| compound | symmetry | method | result |
|---|---|---|---|
| C32H22F2N6NiS4 | P-1 | r2SCAN + SOC | SOC-induced split-off energy of the valence band 0.16 eV; valence-band spin splitting 0.00 meV; linear spin-splitting coefficient for holes 0.00 eV Å; conduction-band spin splitting 0.00 meV; conduction-band spin-splitting coefficient α 0.00 eV Å |
| Tl2MnCl3F | Immm | r2SCAN+U+rVV10 | NN Mn–F separation 2.04 Å; NN Mn–Cl separation 2.55 Å; NN Tl–Cl separation 3.19 Å |